{"formula": "alpha-quartz SiO2", "case": "pair made of S on the O site and interstitial F, charge 0, spin 1/2, about C1 symmetry, nucleus: F with 1 Si at 1.60 Å, part of the defect, 4.23 Å from the atom with the most spin", "xc": "DD-PBE0 on HSE06 geometries", "isotropic ¹⁹F hyperfine coupling a [MHz]": 0.38, "axial ¹⁹F hyperfine coupling b (A∥ = a + 2b) [MHz]": 1.26, "net spin on the atom (in its Voronoi cell) [electrons]": 0.001}